First-principles data

- Cl-covered Si(110), reaction GeH2(g) + Cl* → GeH2Cl* (insertion in a surface bond) at a surface Si atom, 1.25 nm² cell: ωB97M-V//r²SCAN+rVV10 (remark: not checked against measurements; includes the strain of a crowded layer) adsorption energy before reaction (negative if bound) -0.41 eV, reaction energy (from the separated reactants to the product) -0.19 eV
- amorphous SiO2 with 4.1 OH/nm², reaction O-H* + Si(OEt)4 → O-Si(OEt)3* + EtOH (first ligand exchange), lateral cell area of 1.45 nm²: HSE06-D3(BJ)//r²SCAN+rVV10 (remark: not checked against measurements; one patch of a glass that a learned potential made) adsorption energy before reaction (negative if bound) -1.62 eV, reaction energy (from the separated reactants to the separated products) -1.04 eV, reaction energy (from the separated reactants to the separated products, at the best site found) -1.16 eV, reaction energy (from the separated reactants to the adsorbed products, before desorption) -1.60 eV, desorption energy of the gaseous product 0.56 eV
- clean (10-10) facet of wurtzite-phase ZnO, reaction MoO2Cl2 → MoO2Cl* + Cl* (dissociative adsorption), lateral cell area of 1.34 nm²: RPBE//r²SCAN+rVV10 (remark: not checked against measurements) adsorption energy before reaction (negative if bound) -1.00 eV, reaction energy (from the separated reactants to the product) -1.36 eV
- otherwise H-covered 4H-SiC(0001) with bilayer steps, reaction SiCl4(g) → SiCl3* + Cl* (dissociative adsorption; SiCl3 goes to the C atom and Cl to the Si atom) at an atom of a step's edge and the lower terrace's nearest (bare C and bare Si), 2.62 nm² cell: HSE06-D3(BJ)//r²SCAN+rVV10 (remark: not checked against measurements) adsorption energy before reaction (negative if bound) -0.53 eV, reaction energy (from the separated reactants to the product) -2.82 eV
- clean (110) facet of rutile-structured TiO2, ligand transfer O* + Hacac → O-H* + acac*, which hands acac to a top Ti atom (originally bonded to 5 O), A = 1.15 nm² per surface cell: r²SCAN+rVV10 (remark: not checked against measurements; sensitive to the slab's thickness) adsorption energy before reaction (negative if bound) -1.70 eV, reaction energy (from the separated reactants to the product) -2.28 eV
- (0001) surface of β-Si3N4 covered by 6.0 NH2 and 6.0 NH per nm², reaction N-H* + SiMe3(NMe2) → N-SiMe3* + HNMe2 (first ligand exchange), lateral cell area of 1.50 nm²: rev-vdW-DF2//r²SCAN+rVV10 (remark: not checked against measurements) adsorption energy before reaction (negative if bound) -0.46 eV, reaction energy (from the separated reactants to the separated products) -0.32 eV, reaction energy (from the separated reactants to the adsorbed products, before desorption) -0.62 eV, desorption energy of the gaseous product 0.30 eV
- hydroxylated m-HfO2(001) (7.6 bridging OH nm⁻²), reaction O-H* + Si2Cl6 → O-Si(SiCl3)Cl2* + HCl (first ligand exchange; SiCl3 = trichlorosilyl), lateral cell area of 1.06 nm²: r²SCAN+rVV10 (remark: not checked against measurements) adsorption energy before reaction (negative if bound) -2.19 eV, reaction energy (from the separated reactants to the separated products, at the best site found) -1.86 eV
- Si(001)-(2×1)-Cl surface, reaction P(SiH3)3(g) + Cl* → P(SiH3)2* + SiH3Cl(g) (exchange with a surface group; the two bonds swap partners) at a surface Ge atom next to Si, lateral cell area of 2.36 nm²: ωB97M-V//r²SCAN+rVV10 with a CCSD(T) cluster correction (remark: not checked against measurements) adsorption energy before reaction (negative if bound) -0.39 eV, reaction energy (from the separated reactants to the separated products) -0.48 eV, reaction energy (from the separated reactants to the adsorbed products, before desorption) -0.34 eV
- Ge(100)-(2×1) with SH-Ge-Ge-H dimers, all oriented the same way along the row, reaction S-H* + HfCl4 → S-HfCl3* + HCl (first ligand exchange), lateral cell area of 1.28 nm²: HSE06-D3(BJ)//r²SCAN+rVV10 (remark: not checked against measurements) adsorption energy before reaction (negative if bound) -1.10 eV, reaction energy (from the separated reactants to the separated products) -0.06 eV, reaction energy (from the separated reactants to the separated products, at the best site found) -0.18 eV, reaction energy (from the separated reactants to the adsorbed products, before desorption) -0.30 eV, desorption energy of the gaseous product 0.24 eV
- amorphous InGaZnO4 with 6.9 OH/nm², reaction O-TaCl4* + H2O → O-TaCl3(OH)* + HCl (co-reactant's ligand exchange; following O-H* + TaCl5 → O-TaCl4* + HCl; the grafted Ta is bonded to one O and one OH of the surface), lateral cell area of 1.16 nm²: HSE06-D3(BJ)//r²SCAN+rVV10 (remark: not checked against measurements; one patch of a glass that a learned potential made; other bonds change too) adsorption energy before reaction (negative if bound) -1.08 eV
- clean Si(001)-2x1, one Sb in the nearest non-bonded like site of the top layer, reaction PH3(g) → PH2* + H* (dissociative adsorption) at the two atoms of one dimer (bare Si and bare Si), lateral cell area of 2.36 nm²: rev-vdW-DF2//r²SCAN+rVV10 (remark: not checked against measurements; the adsorbed state is at another site) adsorption energy before reaction (negative if bound) -1.14 eV
- MgF2(110) surface, ligand transfer F* + Al(CH3)3 → CH3* + AlF(CH3)2, which hands CH3 to a top Mg atom (originally bonded to 5 F), A = 1.58 nm² per surface cell: HSE06-D3(BJ)//r²SCAN+rVV10 (remark: not checked against measurements) adsorption energy before reaction (negative if bound) -1.41 eV, reaction energy (from the separated reactants to the separated products) 1.37 eV
- pristine InP(110) surface, etch step NF3(g) → F (on 1 In) + NF2 (on 1 P) (NF3 breaking its N-F bond), A = 1.47 nm² per surface cell: ωB97M-V//r²SCAN+rVV10 (remark: not checked against measurements) adsorption energy before reaction (negative if bound) -0.27 eV, reaction energy (from the separated reactants to the product) -2.20 eV
- clean Si(001)-2×1, with one Sn atom in the nearest like top site that isn't bonded to the site, reaction Si2H6(g) → Si2H5* + H* (dissociative adsorption) at the two atoms of one dimer (bare Si and bare Si), 2.36 nm² cell: HSE06-D3(BJ)//r²SCAN+rVV10 (remark: not checked against measurements) adsorption energy before reaction (negative if bound) -0.83 eV, reaction energy (from the separated reactants to the product) -2.64 eV
- hydroxylated bixbyite Y2O3(111) surface with a bridging OH density of 3.1 nm⁻², reaction OH* + aniline → NHPh* + H2O (surface group's replacement), lateral cell area of 1.94 nm²: ωB97M-V//r²SCAN+rVV10 (remark: not checked against measurements) adsorption energy before reaction (negative if bound) -1.47 eV, reaction energy (from the separated reactants to the separated products, at the best site found) 0.16 eV